Computed values

According to DFT-r2SCAN, a Zn atom (bonded to 5 O; 3.71 Å from the defect) at an O vacancy (charge 0; the missing O was bonded to 1 In and 2 Ga; nearest metals In at 1.6 Å, Ga at 1.6 Å, Ga at 2.5 Å, Ga at 3.3 Å and Ga at 3.6 Å) in a-InGaZnO4 at a low density of 4.75 g/cm³ (remark: not checked against measurements; a learned potential made the glass; includes a lasting rearrangement of the glass; with the core hole its sign may differ) has an initial-state ΔBE(Zn 1s) vs. the Zn mean in the defect-free film of -0.11 eV and a defect-induced initial-state shift in the Zn 1s binding energy of the same atom of -0.07 eV.
At the DFT-r2SCAN level, a Zn atom (bonded to 4 O; 2.80 Å from the defect) at interstitial H (charge +1; as a hydroxyl; nearest metals Zn at 2.3 Å, Zn at 2.4 Å, Zn at 2.5 Å, Zn at 2.8 Å and Zn at 3.2 Å) in amorphous Ga-Zn mixed oxide with a molar Ga-to-Zn ratio of 1:1 (remark: not checked against measurements; a learned potential made the glass; without the cell's charged background, about 0.2 eV higher per unit of positive charge; with the core hole its sign may differ) shows an initial-state ΔBE(Zn 1s) vs. the Zn mean in the defect-free film of 0.60 eV and a defect-induced initial-state shift in the Zn 1s binding energy of the same atom of 0.06 eV.
According to DFT-r2SCAN, a Zn atom (bonded to 4 O; 2.88 Å from the defect) at interstitial H (charge -1; as a hydroxyl; nearest metals Zn at 2.5 Å, In at 2.6 Å, Zn at 2.6 Å, Zn at 2.9 Å and Zn at 3.0 Å) in amorphous In-Ga-Zn oxide (In:Ga:Zn = 1:1:2) (remark: not checked against measurements; a learned potential made the glass; it may ionize in a larger cell; metals trap two of the electrons, and in HSE06 such forms are almost never as stable as charge +1; includes a lasting rearrangement of the glass; without the cell's charged background, about 0.2 eV higher per unit of positive charge; with the core hole its sign may differ) has an initial-state ΔBE(Zn 1s) vs. the Zn mean in the defect-free film of 0.54 eV and a defect-induced initial-state shift in the Zn 1s binding energy of the same atom of 0.33 eV.
At the DFT-r2SCAN level, a Zn atom (bonded to 4 O; 3.68 Å from the defect) at an O vacancy (charge +2; the missing O was bonded to 3 In and 1 Zn; nearest metals Zn at 1.7 Å, In at 2.6 Å, In at 2.7 Å, In at 2.8 Å and Zn at 3.2 Å) in amorphous In-Zn mixed oxide with a molar In-to-Zn ratio of 1:3 (remark: not checked against measurements; a learned potential made the glass; includes a lasting rearrangement of the glass; without the cell's charged background, about 0.2 eV higher per unit of positive charge; with the core hole its sign may differ) shows an initial-state ΔBE(Zn 1s) vs. the Zn mean in the defect-free film of 0.09 eV and a defect-induced initial-state shift in the Zn 1s binding energy of the same atom of 0.04 eV.
According to DFT-r2SCAN, a Zn atom (bonded to 4 O; 3.55 Å from the defect) at interstitial H (charge -1; as a hydroxyl; nearest metals Zn at 2.4 Å, Zn at 2.5 Å, In at 2.5 Å, In at 2.6 Å and In at 2.7 Å) in amorphous In-Zn oxide (In:Zn = 1:1) (remark: not checked against measurements; a learned potential made the glass; it may ionize in a larger cell; metals trap two of the electrons, and in HSE06 such forms are almost never as stable as charge +1; includes a lasting rearrangement of the glass; without the cell's charged background, about 0.2 eV higher per unit of positive charge; with the core hole its sign may differ) has an initial-state ΔBE(Zn 1s) vs. the Zn mean in the defect-free film of 0.18 eV and a defect-induced initial-state shift in the Zn 1s binding energy of the same atom of 0.00 eV.
According to DFT-r2SCAN, a Zn atom (neighbours O at 1.90, 1.95, 1.95 and 2.06 Å; nearest metal In at 2.99 Å) in amorphous In-Ga-Zn-O (In:Ga:Zn = 5:1:3) (defect-free, quenched sample 3) (remark: not checked against measurements; a learned potential made the glass) has an initial-state ΔBE(Zn 1s) vs. the Zn mean in the defect-free film of -0.11 eV.
According to DFT-r2SCAN, a Zn atom (bonded to 4 O; 3.68 Å from the defect) at an O vacancy (charge +2; the missing O was bonded to 1 Ga and 3 Zn; nearest metals Zn at 2.1 Å, Ga at 2.3 Å, Zn at 2.5 Å, Zn at 2.6 Å and Zn at 3.1 Å) in amorphous In-Ga-Zn-O (In:Ga:Zn = 1:3:6) (remark: not checked against measurements; a learned potential made the glass; includes a lasting rearrangement of the glass; without the cell's charged background, about 0.2 eV higher per unit of positive charge; with the core hole its sign may differ) has an initial-state ΔBE(Zn 1s) vs. the Zn mean in the defect-free film of -0.16 eV and a defect-induced initial-state shift in the Zn 1s binding energy of the same atom of 0.29 eV.
According to DFT-r2SCAN, a Zn atom (neighbours O at 1.88, 1.93, 1.95 and 2.12 Å; nearest metal Zn at 2.90 Å) in amorphous In-Ga-Zn-O (In:Ga:Zn = 2:2:1) (defect-free, quenched sample 2) (remark: not checked against measurements; a learned potential made the glass) has an initial-state ΔBE(Zn 1s) vs. the Zn mean in the defect-free film of -0.25 eV.
According to DFT-r2SCAN, a Zn atom (neighbours O at 1.95, 1.99 and 2.07 Å; H at 1.61 Å; nearest metal Zn at 2.79 Å; 1.61 Å from the defect) at interstitial H (charge -1; as H on metal; nearest metals Zn at 1.6 Å, In at 2.1 Å, Ga at 2.7 Å, Zn at 2.8 Å and In at 3.2 Å) in amorphous In-Ga-Zn-O (In:Ga:Zn = 2:1:1) (remark: not checked against measurements; a learned potential made the glass; usually not the lowest form at this charge; without the cell's charged background, about 0.2 eV higher per unit of positive charge; with the core hole its sign may differ) has an initial-state ΔBE(Zn 1s) vs. the Zn mean in the defect-free film of 0.31 eV and a defect-induced initial-state shift in the Zn 1s binding energy of the same atom of 0.21 eV.
According to DFT-r2SCAN, a Zn atom (bonded to 4 O; 3.85 Å from the defect) at an O vacancy holding one H (charge +1; as H on metal; the missing O was bonded to 1 In, 1 Ga and 1 Zn; nearest metals Ga at 1.8 Å, In at 2.0 Å, Zn at 2.8 Å, In at 3.4 Å and Zn at 3.7 Å) in amorphous In-Ga-Zn oxide (In:Ga:Zn = 5:1:6) (remark: not checked against measurements; a learned potential made the glass; without the cell's charged background, about 0.2 eV higher per unit of positive charge; with the core hole its sign may differ) has an initial-state ΔBE(Zn 1s) vs. the Zn mean in the defect-free film of -0.22 eV and a defect-induced initial-state shift in the Zn 1s binding energy of the same atom of 0.09 eV.
At the DFT-r2SCAN level, a Zn atom (with a share of the trapped electrons; neighbours O at 1.96 and 2.01 Å; nearest metal Zn at 2.53 Å; 1.6 Å from the defect) at an O vacancy (charge 0; the missing O was bonded to 4 Zn; nearest metals Zn at 1.5 Å, Zn at 1.6 Å, Zn at 2.3 Å, Zn at 2.4 Å and Zn at 3.6 Å) in amorphous Ga-Zn mixed oxide with a molar Ga-to-Zn ratio of 1:5 (remark: not checked against measurements; a learned potential made the glass; with the core hole its sign may differ) shows an initial-state ΔBE(Zn 1s) vs. the Zn mean in the defect-free film of 1.37 eV and a defect-induced initial-state shift in the Zn 1s binding energy of the same atom of 0.26 eV.
According to DFT-r2SCAN, a Zn atom (bonded to 4 O; 3.80 Å from the defect) at an O vacancy (charge 0; the missing O was bonded to 1 Ga and 2 Zn; nearest metals Zn at 1.3 Å, Ga at 1.8 Å, Zn at 2.8 Å, Ga at 3.0 Å and Zn at 3.1 Å) in amorphous Ga-Zn mixed oxide with a molar Ga-to-Zn ratio of 2:1 (remark: not checked against measurements; a learned potential made the glass; includes a lasting rearrangement of the glass; with the core hole its sign may differ) has an initial-state ΔBE(Zn 1s) vs. the Zn mean in the defect-free film of -0.14 eV and a defect-induced initial-state shift in the Zn 1s binding energy of the same atom of 0.11 eV.